{"compound": "BeFe4SiV2", "space_group": "P4/mmm", "system": "(211) surface plane, spin-restricted", "method": "DFT-r2SCAN", "surface energy [J/m²]": 3.8}
{"compound": "perovskite calcium iridate", "system": "(001) surface plane", "method": "DFT-r2SCAN", "surface energy [J/m²]": 1.5}
{"compound": "Fe3GeScZr", "space_group": "P6_3mc", "system": "(10-12) surface plane", "method": "DFT-r2SCAN", "surface energy [J/m²]": 2.0}
{"compound": "Al2LuO6Sc", "space_group": "Pmc2_1", "system": "(010) surface plane", "method": "DFT-r2SCAN", "surface energy [J/m²]": 1.8}
{"compound": "F5FeMn", "space_group": "Cmcm", "system": "(110) surface plane", "method": "r2SCAN+U", "surface energy [J/m²]": 0.5}
{"compound": "Cr4CoAl3", "space_group": "P4/mmm", "system": "(104) surface", "method": "DFT-r2SCAN", "surface energy [J/m²]": 2.2}
{"compound": "Cr4NiTe8Zn", "space_group": "F-43m", "system": "(111) surface plane", "method": "DFT-r2SCAN", "surface energy [J/m²]": 0.6}
{"compound": "manganese gallium nitride", "space_group": "Cmcm", "system": "(001) surface plane", "method": "DFT-r2SCAN", "surface energy [J/m²]": 1.5}
{"compound": "CdCs2O4Pb", "space_group": "I-4", "system": "(101) surface plane", "method": "DFT-r2SCAN", "remark": "may be polar", "surface energy [J/m²]": 0.5}
{"compound": "LiMnP", "space_group": "Pnma", "system": "(011) surface plane", "method": "DFT-r2SCAN", "surface energy [J/m²]": 0.7}
{"compound": "Ti2NbSn", "space_group": "P42/mmc", "system": "(211) surface", "method": "DFT-r2SCAN", "surface energy [J/m²]": 1.7}
{"compound": "FGeNbO3", "space_group": "P2_1/c", "system": "(100) surface plane", "method": "DFT-r2SCAN", "surface energy [J/m²]": 0.1}